crystal	symmetry	theory	volume per atom [A^3/atom]
CdSnSeTe	P3m1	r2SCAN+rVV10	32.3